Simulation summary

Within r2SCAN+rVV10, monoclinic KS2O3 in Cc, No. 9 is found to have a density of 2.39 g/cm³, an energy above competing phases of 44 meV/atom and a cohesive energy of 4.10 eV/atom. Experimentally, it has a density of 2.296 g/cm³.
Within RPBE, fcc La in Fm-3m is found to have an adsorption energy of CH3 by RPBE of 0.32 eV.